DFT results

When the Zn₂GaTaN₄ (112) surface (space group I-4) is calculated with r2SCAN (remark: may be polar), the surface energy per unit area is 2.07 J/m2.